Computed values

formula & space group & case & method & formation energy [eV/atom] & expt. \\
\hline
tetragonal Ta₁₇Se₃S₄ & P4/nmm & - & r²SCAN+rVV10 & -0.55 & - \\
rhombohedral GaTi₂₁O₁₁ (gallium titanium oxide) & R3m & - & r2SCAN & -1.96 & - \\
monoclinic Ti₁₃W₂O₃₂ (titanium tungsten oxide) & C2 & - & r²SCAN+rVV10 & -3.17 & - \\
Ni16Ge14BAs & Pm & - & r2SCAN & -0.23 & - \\
rhombohedral LiZn₂VMoO₈ & R3 & - & r2SCAN & -2.12 & - \\
powellite (calcium molybdenum oxide) & - & - & r2SCAN & -2.75 & formation enthalpy -372.3 kcal/mol (298 K) \\
monoclinic Cu₃Hg₂Be₂Ga₃Te₁₀ & C2 & - & r²SCAN+rVV10 & -0.30 & - \\
rhombohedral InZrN₂ (indium zirconium nitride) & R3̄m & treated as non-magnetic & r2SCAN & -0.77 & - \\
tetragonal La₁₀Ru₇Rh₃Si₁₀ (lanthanum ruthenium rhodium silicide) & P4̄m2 & - & r2SCAN & -0.90 & - \\
monoclinic NaNbS₆ (sodium niobium sulfide) & Cc & - & r²SCAN+rVV10 & -0.78 & - \\
monoclinic Sb₄TeSe₅ & P2₁/c & - & r²SCAN+rVV10 & -0.23 & - \\
tetragonal Ba₂Nb₄O₇ (barium niobium oxide) & I4/mmm & - & r2SCAN & -2.34 & - \\
tetragonal LiBaCuSiTe₄ & I4̄ & - & HSEsol & -0.83 & - \\
monoclinic HfTa₂O₃(PO₄)₂F₂ & P2₁ & - & r²SCAN+rVV10 & -3.07 & - \\
CaTi4SiN3 & Pmma & - & r2SCAN & -1.28 & - \\
triclinic Ca₈Mg₇Ge₉O₃₂ & P1 & - & r2SCAN & -2.59 & - \\